[LDA] SrPdGe3 in Fmm2: electronic DOS in a window of about ±0.4 eV centered on the Fermi energy = 0.344 states/eV per atom
[PBEsol] rhombohedral B13C2, substitutional O impurity at the B site (next to 5 B and 1 C), 1/52 substitution: electronic DOS in a window of about ±0.4 eV centered on the Fermi energy = 0.135 states/eV per atom
[r²SCAN+D4] Cd2ZnTe3 in C2: heat of formation = -0.5 eV atom⁻¹
[r2SCAN] AuCu2GaTe4 in I-42m, Cd substituting for Ga, 1 in 4: ΔE_sub = 0.5 eV
[SevenNet-0 (machine-learned potential)] Pd3CuO in Pm-3m: cell volume per atom = 13 Å³/atom
[r2SCAN] Nb6NiAu in Pm-3, Co substituting for Ni, 1 in 4: electronic DOS in a window of about ±0.4 eV centered on the Fermi energy = 1.119 states/eV per atom
[PBEsol+DMFT] Heusler-type trimanganese silicide: maximum long-time d-shell magnetic moment in the paramagnetic phase = 2.239 μ_B, highest instantaneous on-site magnetic moment of the d electrons = 2.710 μ_B
[r2SCAN] Sr2P in Fd-3m, (001) surface plane, 12.5 Å thick: electronic DOS in a window of about ±0.2 eV centered on the Fermi energy = 0.469 states/eV per atom